reaction Ru(C6H6)(chd)* → Ru(C6H6)* + chd* on Ru(10-15) precovered with 5.9 CO per nm², 1.69 nm² cell, chd: 1,3-cyclohexadiene by rev-vdW-DF2 (remark: this method missed its lab check on clean surfaces' barriers; the barrier may be too high, as the path starts above the reactants' lowest state; DFT didn't follow the whole path; it binds differently on the clean surface) → energy of the transition state less that on the clean surface, both relative to the gas 1.42 eV
the reaction Ir(cod)(Cp)* → Ir(cyclo[CCH2CH2CHCHCH2CH2CH])(Cp)* + H* on Ir(211) precovered with 7.7 NH per nm², 1.82 nm² cell, cod: 1,5-cyclooctadiene by optB88-vdW//rev-vdW-DF2 (remark: the same calculation in rev-vdW-DF2 missed its lab check on clean surfaces' barriers; an adsorbate's ring lies on the surface, and has nearly left its metal) → activation barrier from the adsorbed reactant 0.88 eV
zircon-type hafnium silicate, Be dopant on a Si site (Be_Si) by r2SCAN with HSE06 band edges (remark: a further charge may be stable) → highest stable charge -1 e, lowest stable charge -2 e
monoclinic hafnium oxide (P2_1/c, No. 14), defect pair of an In dopant on a Hf site and a Nb dopant on a Hf site (In_Hf–Nb_Hf), defect charge of 0 by r2SCAN → Bader charge of Hf (one atom 4.1 Å from the defect's centre) 2.65 e, Bader charge of Hf (one atom 4.4 Å from the defect's centre) 2.65 e
Ti(CH2)(CH3)* dissociation into Ti(CH3)* and CH2* on the Si/Ti-terminated Ti5Si3(0001) surface by rev-vdW-DF2 (remark: the program warned about an electronic state) → Ti-C distance in the transition state (breaking bond) 2.55 Å, magnitude of the transition state's imaginary frequency (rigid slab) 56 cm-1, net Bader charge on the adsorbate in the transition state -0.65 e, zero-point correction to the forward barrier -0.01 eV
Hf–O bond cleavage in HfF3-OHf(OH)3 (a cluster model of HfO2) by H2O2 in aqueous solution with the reagent's O–O bond left intact, 3 additional explicit H₂O, etchant at 1 mol L⁻¹, path starting with binding of the new group at the metal center by LC-ωPBE-D3(BJ)/SMD//B3LYP-D4 (remark: this method missed its lab check; includes the metal's uptake of water; the metal may hold too few waters; forms with a further bridge, which can be much lower, were left out) → Gibbs energy of the fourth transition state relative to the separated reactants (Hf-O breaks, 25 °C) -72.1 kJ/mol, Gibbs energy of the product complex relative to the separated reactants (25 °C) -100.7 kJ/mol
clean TiN(111), Ti-terminated, etch step CHF3(g) → CHF2 (on 3 Ti) + F (on 3 Ti) (CHF3 breaking its C-F bond), surface area of 0.93 nm² per cell by transition-state theory on RPBE//r2SCAN+rVV10 (remark: not checked against measurements; its electronic state is in doubt; r2SCAN+rVV10's magnetism here may be an artefact) → log10 of the rate of crossing the barrier in s⁻¹ (from the gas at 1 Torr, per free site, 25 °C) -11.0, log10 of the rate of crossing the barrier in s⁻¹ (from the gas at 1 Torr, per free site, 250 °C) -5.1, log10 of the rate of crossing the barrier in s⁻¹ (from the gas at 1 Torr, per free site, 600 °C) -1.7
hydroxyl-covered β-Ga2O3(010) surface bearing 5.8 terminal and 5.8 bridging OH groups nm⁻², reaction O-H* + O-GaCl2* → (O)2GaCl* + HCl (later ligand exchange; following O-H* + GaCl3 → O-GaCl2* + HCl; the grafted Ga is bonded to one O and two OH of the surface), A = 1.37 nm² per surface cell by r2SCAN+rVV10 → zero-point correction to the reaction energy (to the separated products) -0.15 eV